Simulation summary

At the DFT (PBE) level, MgAgAs-type YAuPb shows a ΔEf of -0.70 eV per atom.
According to r2SCAN meta-GGA, KHTeO4 (C2/c, monoclinic) has a ΔEf of -1.35 eV per atom.
According to r2SCAN meta-GGA, LaGdCo2O6 (Pmn21) has a ΔEf of -2.54 eV per atom.
According to r2SCAN meta-GGA, Li3Mn2SnAs (P4/nmm, tetragonal) has a ΔEf of -0.48 eV per atom.
At the r²SCANh level, CuMnO(PO4) (C2/c) shows a ΔEf of -1.95 eV per atom.
According to DFT (PBE), antimony(III) oxyfluoride (P2/c, monoclinic) has a ΔEf of -1.69 eV per atom.
At the r²SCAN+rVV10 level, HgSb2Se4 (C2/m, monoclinic) shows a ΔEf of -0.28 eV per atom.
At the DFT (PBE) level, MgMnSi2N4 (Pc, monoclinic) shows a ΔEf of -0.91 eV per atom.
At the r²SCAN+rVV10 level, KNa2CuO2 (I4mm, tetragonal) shows a ΔEf of -1.25 eV per atom.
At the DFT (PBE) level, Hg2GeO4 (Fddd) shows a ΔEf of -0.87 eV per atom.
At the r²SCAN+rVV10 level, Sc2SnF8 (Cmmm, orthorhombic) shows a ΔEf of -3.75 eV per atom.
According to r²SCAN+U, CrAs2O7 (P21/c, monoclinic) has a ΔEf of -1.52 eV per atom.